DFT results

With r²SCAN, we obtain for the (011̄8) MgCa₃Te₄ surface [R3̄m] a surface energy of 0.32 J/m². Calculations on In₃CuP₂S₂ [P4̄m2] (temperature: 300, mass of: S, mass: 127.6) with Boltzmann equation in r2SCAN, with S's mass set to 127.6 yield a share of the lattice thermal conductivity that is tunnelling between modes at 300 K by the Boltzmann equation in r2SCAN, with one element's mass changed of 1.43 %, a share of the heat-carrying phonons' scattering that is by four-phonon collisions at 300 K by the Boltzmann equation in r2SCAN, with one element's mass changed of 17.6 %, a free path beyond which half of the heat is carried at 300 K by the Boltzmann equation in r2SCAN, with one element's mass changed of 66.2 nm, a lattice thermal conductivity along a at 300 K by the Boltzmann equation in r2SCAN, with one element's mass changed of 6.72 W/(m K), a lattice thermal conductivity along b at 300 K by the Boltzmann equation in r2SCAN, with one element's mass changed of 6.72 W/(m K) and a lattice thermal conductivity along c at 300 K by the Boltzmann equation in r2SCAN, with one element's mass changed of 4.21 W/(m K).